orthorhombic ordered Mo0.5W0.5Se3 [Amm2] by DFT-LDA (remark: doubtful: it includes the strain energy of another functional's geometry) -> formation energy referenced to the Cmcm phases of MoSe3 and WSe3 1.013 meV/atom